Simulation summary

Crystal  Symmetry  System  Theory  Remark  Result
the gas-phase dissociative ionization e⁻ + HfF4(NCMe) → HfF3(NCMe) + F⁺ + 2 e⁻  -  NCMe: acetonitrile  B2GP-PLYP-D3(BJ)//ωB97X-D3(BJ)  not checked against measurements  thermochemical threshold energy at 0 K 23.97 eV
β-Si3N4(0001) with 6.0 NH2 and 6.0 NH per nm²  -  etch step (*N)HfF3 + HCl(g) → *NH + HfClF3(g) (HCl breaking the last Hf-N back bond; once the site has reacted with 2 HF; Hf in place of the reacting Si atom; the site also has a dative bond to *NH2), 1.50 nm² cell  r²SCAN+rVV10  -  Hf-Cl distance at the transition state (a bond that the reaction forms) 3.00 Å; N-H distance at the transition state (a bond that the reaction forms) 1.64 Å; Cl-H distance at the transition state (a bond that the reaction breaks) 1.40 Å; Hf-N distance at the transition state (a bond that the reaction breaks, shortest of 3) 2.30 Å; Hf-N distance at the transition state (a bond that the reaction breaks, longest of 3) 2.35 Å; lower bound on the transition state's imaginary frequency 162 cm-1
magnesia  Fm-3m  vanadium incorporated on the magnesium sublattice  DD-RSH-CAM  this method missed its lab check on levels  emission width at 300 K (hole capture at charge 0) 0.81 eV
AlSc  Pm-3m  one H atom captured by the Sc monovacancy  PBEsol on rescaled r²SCAN geometries  not checked against measurements  log10 of the vacancies per host atom needed to trap half of the H (100 °C) -1.6; log10 of the vacancies per host atom needed to trap half of the H (400 °C) -1.3; log10 of the vacancies per host atom needed to trap half of the H (800 °C) -1.1
an isolated pair of neutral Nb and Bi atoms  -  lowest electronic state found, classical scattering by the repulsive part of the potential, by centre-of-mass energy  scalar-relativistic LDA  not checked against measurements  momentum-transfer cross section (at 100 eV) 5.80 Å²; momentum-transfer cross section (at 300 eV) 3.70 Å²; momentum-transfer cross section (at 1000 eV) 2.10 Å²; momentum-transfer cross section (at 3000 eV) 1.17 Å²
O vacancy near the interfaces of Hf0.5Zr0.5O2 over SiO2 on Si(001)  -  1.1 Å into the amorphous Hf0.5Zr0.5O2 from interface 2, the first interface of SiO2 with Hf0.5Zr0.5O2, total charge +1, reaction: H in the O vacancy → the vacancy + H on a nearby anion  hybrid DFT (HSE06)  one path at one site in one model; not checked against measurements  forward barrier 3.01 eV; reverse barrier 0.49 eV; reaction energy (final less initial state) 2.52 eV
RuO(C2H4)F3 adsorbed on Ru(0001)  -  -  rev-vdW-DF2  -  shortest bond from adsorbate Ru to surface Ru 2.44 Å; shortest bond from adsorbate C to surface Ru 2.19 Å; shortest bond from adsorbate H to surface Ru 2.01 Å; shortest bond from adsorbate F to surface Ru 2.04 Å; shortest bond from adsorbate O to surface Ru 2.02 Å; longest C-H bond length within the adsorbate 1.15 Å
Sn at the Σ5 symmetric tilt grain boundary with [001] tilt axis and (210) GB plane in bcc Mo  -  one impurity atom per 0.89 nm²  DFT (r2SCAN)  only its sign was checked against measurements  Rice-Wang change in the work of separation per solute atom (negative if embrittling) (solute at its most stable site on either fracture surface) -2.04 eV; change in the work of separation per area (solute at its most stable site on either fracture surface) -0.37 J/m²
Cu self-adatom on Cu(111) with 25 at.% Sb in the outermost layer  -  -  RPBE  not checked against measurements; the added element's arrangement is assumed  hopping diffusion barrier in the easiest direction 0.222 eV; barrier for exchange with a surface atom 0.564 eV
gas-phase dissociative ionization e⁻ + Nb(NtBu)Br2 → NbBr2⁺ + NtBu + 2 e⁻  -  -  B2GP-PLYP-D3(BJ)//ωB97X-D3(BJ)  not checked against measurements  thermochemical threshold energy at 0 K 13.62 eV
the gas-phase dissociative ionization e⁻ + AcOEt → OEt + CH3CO⁺ + 2 e⁻  -  parent molecule: ethyl acetate  r²SCAN-D4//ωB97X-D3(BJ)  a structure keeps a stray imaginary mode  thermochemical threshold energy at 0 K 11.04 eV
I atom transfer from adsorbed TaI2 to the Si-terminated TaSi2(10-12) surface, leaving TaI*  -  -  harmonic transition-state theory on RPBE//rev-vdW-DF2  the surface itself rearranges  log10 of the forward rate constant in s⁻¹ (200 °C) 13.0; log10 of the forward rate constant in s⁻¹ (300 °C) 13.1; log10 of the forward rate constant in s⁻¹ (400 °C) 13.1; log10 of the backward rate constant in s⁻¹ (300 °C, per site at unit coverages) 9.3